amorphous HfO2 surface bearing 6.7 OH groups per nm², reaction OH* + OctPO3H2 → C8H18O3P* + H2O (with further changes of bonds; OctPO3H2 = octylphosphonic acid), 2.39 nm² cell, gas at 10 Pa | transition-state theory on HSE06-D3(BJ)//r2SCAN+rVV10 (remark: r2SCAN+rVV10 missed its lab check on sticking probabilities; a lower path may exist; no saddle was found; one patch of a glass that a learned potential made; other bonds change too; with estimated vibrations) | log₁₀ of the net reaction rate per surface site (s⁻¹) at 150 °C, side reactions ignored: 4.3 | log₁₀ of the net reaction rate per surface site (s⁻¹) at 250 °C, side reactions ignored: 4.2 | log₁₀ of the net reaction rate per surface site (s⁻¹) at 350 °C, side reactions ignored: 4.2 | log₁₀ of the net reaction rate per surface site (s⁻¹) at 450 °C, side reactions ignored: 4.1